Simulation summary

| compound | space group | theory | ΔHf [eV per atom] |
|---|---|---|---|
| Be2GaC | R-3m | r2SCAN | -0.15 |